Calculated properties

Crystal; Space group; System; Theory; Width of the acceptor-related luminescence band at room temperature [eV]
Cu2ZnIn2S5; Cm; P replacing S (P_S); the study of a defect (r²SCAN, along one configuration coordinate); 0.17
Cu2CdGeTe3Se; Cm; Ni replacing Cu (Ni_Cu); the study of a defect (r²SCAN+rVV10, along one configuration coordinate); 0.15
Cu2ZnSiTe2Se2; C2; As replacing Se (As_Se); the study of a defect (r²SCAN, along one configuration coordinate); 0.15
MoSeS; P-3m1; P replacing S (P_S); the study of a defect (r²SCAN+rVV10, along one configuration coordinate); 0.13